First-principles data

compound & case & functional & remark & result \\
\hline
N_O in low-density a-InGaZnO$_{4}$ (5.53 g/cm³) & at an O site originally bonded to Zn at 2.07 Å, In at 2.09 Å, In at 2.15 Å, Zn at 2.17 Å & HSE06 (relaxed in HSE06) & a learned potential made the glass; not checked against measurements, and a related check on crystals missed; one site in one model & effective two-electron correlation energy (U_eff) 0.78 eV \\
O vacancy near the (11$\bar{2}$0)-oriented 4H-SiC/SiO$_{2}$ interface & 2.0 Å into the amorphous SiO2 from interface 1, at a site bonded to 2 Si & r²SCAN & one site in one model; the carrier is trapped on other atoms nearby; the same calculation in HSE06 missed its lab check & spacing of the (q/q−1) and (q+1/q) charge transition levels, U_eff = ε(q/q−1) − ε(q+1/q), at q = 0 2.88 eV \\